compound & space group & theory & calculated band gap E$_{g}$ [eV] \\
\hline
Cu$_{2}$O$_{5}$Y$_{2}$ & Pna2$_{1}$, #33 & r2SCAN & 1.4 \\
LiBeF$_{3}$ (lithium trifluoroberyllate) & P2$_{1}$/c, #14 & DD-r2SCANH & 15.2 \\
Ba$_{3}$Cl$_{2}$In$_{2}$S$_{5}$ & Amm2, #38 & HSE06 & 2.8 \\
CsK2P & Fm-3m & DD-RSH-CAM with spin-orbit coupling & 2.4 \\
cubic magnesium hexafluorozirconate & - & HSE06 & 9.2 \\
BF$_{6}$H$_{2}$K & C2/c, #15 & r2SCAN+rVV10 & 8.6 \\
CaCr$_{2}$Se$_{4}$ & Imma, #74 & r2SCAN & 0.6 \\
O$_{6}$Pb$_{2}$TeTi & P4mm, #99 & r2SCANh & 3.5 \\